Simulation summary

According to PBEsol on r2SCAN+rVV10 geometries, a free-standing (011) slab of polar orthorhombic (Pca21) HfO2 with 8 cation layers (polar axis c, bare) (remark: not checked against measurements; includes the effect of the field from its faces' net charge; it may have no barrier to the lower form; only metastable) has a slab energy in excess of the bulk crystal divided by the total area of both surfaces of 1.753 J/m² and a ΔE vs. bulk monoclinic (P21/c) of 568.0 meV per cation.
At the PBEsol on r2SCAN+rVV10 geometries level, a free-standing (001) slab of polar orthorhombic (Pca21) Hf0.5Zr0.5O2 with 4 cation layers (polar axis c, Hf and Zr in alternate planes, with 2 H2O taken up on each face per 26 Å² cell) (remark: not checked against measurements; includes the effect of the field from its faces' net charge; it may have no barrier to the lower form; only metastable) shows a surface excess energy per unit area relative to the parent crystal and gaseous H2O at 0 K, averaged over both sides of -0.044 J/m² and a relative energy (references: bulk monoclinic P21/c and free H2O, 0 K) of 37.5 meV per cation.
According to HSE06 on r2SCAN+rVV10 geometries, a free-standing (011) film of 8 cation layers cut from polar orthorhombic (Pca21) ZrO2 (polar axis c, bare) (remark: not checked against measurements; includes the effect of the field from its faces' net charge; it may have no barrier to the lower form; only metastable) has a slab energy in excess of the bulk crystal divided by the total area of both surfaces of 1.565 J/m² and a ΔE vs. bulk monoclinic (P21/c) of 524.7 meV per cation.
At the r2SCAN+rVV10 level, a (110) slab in vacuum with 12 cation layers cleaved from bulk rock-salt GaN (space group Fm-3m) (bare) (remark: not checked against measurements; the film's outer layers changed phase; it may have no barrier to the lower form; only metastable) shows a slab energy in excess of the bulk crystal divided by the total area of both surfaces of 1.867 J/m².